Q: What does r2SCAN+rVV10 give for the etch step (*Si)3SiBr + HBr(g) → (*Si)2SiBr2 + *SiH (HBr breaking the Si-Si back bond) on Si(111):H (1 H per top Si) (1.15 nm² cell)?
A: The ZPE(adsorbed reactant state) − ZPE(separated reactants) is 0.03 eV.

Task: estimate the r2SCAN+rVV10 result for the reaction O-Hf(NEtMe)3* + H2O → O-Hf(NEtMe)2(OH)* + HNEtMe (co-reactant's ligand exchange; following O-H* + Hf(NEtMe)4 → O-Hf(NEtMe)3* + HNEtMe; the grafted Hf is bonded to one O and one OH of the surface) on hydroxylated (101) surface of α-cristobalite SiO2, 4.9 OH nm⁻², all single silanols (1.63 nm² cell).
Answer: change in the pre-reaction adsorption energy on including ZPE 0.12 eV and ΔZPE of reaction (separated reactants → separated products) 0.11 eV

Q: What does r2SCAN+rVV10 give for the etch step (*Si)SiCl3 + HCl(g) → *SiH + SiCl4(g) (HCl breaking the last Si-Si back bond; once the site has reacted with 2 Cl2) on Si0.5Ge0.5(100)-(2×1) with its dimer atoms each bearing one Cl (1.22 nm² cell) (remark: includes the strain of a crowded layer; one random arrangement of the alloy)?
A: The ZPE contribution to the adsorption energy of the unreacted adsorbed state is 0.03 eV.